Computed values

| compound | symmetry | system | theory | result |
|---|---|---|---|---|
| Ru3Mo4 | I4/mmm | on the lattice of W3Mo4 | DFT-PBEsol | average DOS within approximately ±0.2 eV of the Fermi level 1.270 states/eV per atom; VRH shear modulus G 45.73 GPa; VRH Young's modulus 127.8 GPa; elastic constant C11 259.6 GPa; elastic constant C12 232.6 GPa; elastic constant C13 174.6 GPa |
| Y2Pt3Pd3 | Pmmm, No. 47 | (001) in-plane biaxial strain of +1% | DFT (r2SCAN) | average DOS within approximately ±0.2 eV of the Fermi level 0.647 states/eV per atom; E_strained − E_unstrained 1.903 meV per atom; mean biaxial stress (tension positive) 1.655 GPa |